DFT results

wurtzite AlN with Zn on 6.25% of the cation sites and Mo on 2.08% of the cation sites, stress-free, one quasi-random Al44Zn3MoN48 cell; r2SCAN; v$_L$ along c at constant D 10.31 km s⁻¹
BP (F-43m), S solute atom at an P lattice site, coherent TB on (111),, a rotation twin, charge +1, relative to its site in the bulk on the polar fault's lower-energy side; r²SCAN (VASP) (remark: not checked against measurements; uncertain by about 0.005 eV from the potential step across the fault); relative energy of the site with local hexagonal stacking 1.0 Å from the fault midplane on the cation-face side 0.050 eV; site energy at 1.6 Å from the fault center toward the anion face (cubic stacking) 0.019 eV; E$_{site}$ at d = 3.6 Å from the fault center (cation-face side, cubic layer) 0.057 eV; site energy at 4.3 Å from the fault center toward the anion face (cubic stacking) -0.003 eV; site energy at 6.9 Å from the fault center toward the anion face (cubic stacking) -0.001 eV
the reaction Ru(Cp)* + O* → Ru* + cyclo[CH(O)CHCHCHCH]* on Ru(10-11); harmonic transition-state theory on r²SCAN+rVV10//rev-vdW-DF2 (remark: the same calculation in rev-vdW-DF2 missed its lab check on barriers; the path may rise further; a lower path, on which other bonds change too, may exist; only an estimate, as no saddle converged); common logarithm of the rate constant of the forward reaction in s⁻¹ per site, at 200 °C and unit coverages -14.9; common logarithm of the rate constant of the forward reaction in s⁻¹ per site, at 300 °C and unit coverages -10.3; common logarithm of the rate constant of the forward reaction in s⁻¹ per site, at 400 °C and unit coverages -7.1; log10 of the reverse reaction rate per site in s⁻¹ at unit coverages and 300 °C 0.8
non-crystalline SiO$_2$, one H2 molecule, at one cell's lowest site, centred 3.04 Å from the nearest atom of the undisturbed glass, closest contact H to O 2.75 Å; r²SCAN+rVV10 (remark: not checked against measurements; a learned potential made the glass); solution energy E$_{sol}$ (gas-phase reference, negative = bound) -0.14 eV; zero-point energy correction to the solution energy 0.06 eV
NiAl (Pm-3m), Ga atom occupying an Al lattice site (Ga$_{\mathrm{Al}}$); RPBE + defect scattering theory (remark: not checked against measurements); residual resistivity increase per at.% of defects, dilute limit 0.101 μΩ cm per at.%
clean Cu(100), ordered monolayer of the alkyne C20H38 (R-C≡CH → RCC* + ½ H2, R = octadecyl), 4.51 molecules per nm², 2 per cell; BEEF-vdW on rev-vdW-DF2 geometries (remark: this kind of calculation missed its lab check; such changes were mostly too negative); work-function modification Δϕ due to the coating -1.63 eV
ZnTe (F-43m), (110) antiphase boundary, after sliding sideways from the ideal structure; PBEsol on r²SCAN geometries (remark: not checked against measurements); fault energy per unit area 1084 mJ/m²
fluorine interstitial in a-InGaZnO$_4$, at a site where it rests at charge -1 as a fluoride ion, with F bonded to Zn at 1.96 Å, In at 2.11 Å, Zn at 2.38 Å, Fermi level at the conduction band minimum, against ½F2; HISS (remark: a learned potential made the glass; not checked against measurements; one site in one model); E$_{form}$, charge state -1 -3.65 eV